Hf0.5Zr0.5O2 + 6.25 at.% Ce (cation basis), orthorhombic Pbca, antipolar, on a (001) polar-phase template at +2% epitaxial strain, in its own energetically favored orientation, one Hf15Zr15Ce2O64 quasirandom configuration | r2SCAN+rVV10 | average effective coordination number of Ce 6.8 | d_mean(Ce), bond length 2.277 Å | average effective coordination number of Hf 6.8 | d_mean(Hf), bond length 2.152 Å | average effective coordination number of Zr 6.8 | d_mean(Zr), bond length 2.165 Å
tetragonal (P42/nmc) ZrO2 with Ce on 6.25% of the cation sites, with the dopants filling adjacent cation planes in turn, normal to the polar phase's b axis, stress-free, Zr30Ce2O64 cell | r2SCAN+rVV10 | average effective coordination number of Ce 7.7 | d_mean(Ce), bond length 2.293 Å | average effective coordination number of Zr 6.7 | d_mean(Zr), bond length 2.158 Å | average effective coordination number of O 3.4 | d_mean(O), bond length 2.166 Å
monoclinic HfO2, space group P21/c, with Ce substituted on 6.25% of the cation sublattice, on a (001) polar-phase template at -1% epitaxial strain, in its own energetically favored orientation, one Hf30Ce2O64 quasirandom configuration | r2SCAN+rVV10 | average effective coordination number of Ce 6.6 | d_mean(Ce), bond length 2.236 Å | average effective coordination number of Hf 6.7 | d_mean(Hf), bond length 2.119 Å | average effective coordination number of O 3.4 | d_mean(O), bond length 2.125 Å
Ce-doped Pca21 HfO2, 12.5% of cation sites, with (010)-layered dopants occupying adjacent cation planes in sequence, fully relaxed Hf28Ce4O64 supercell | r2SCAN+rVV10 | average effective coordination number of Ce 6.8 | d_mean(Ce), bond length 2.272 Å | average effective coordination number of Hf 6.8 | d_mean(Hf), bond length 2.135 Å | average effective coordination number of O 3.4 | d_mean(O), bond length 2.147 Å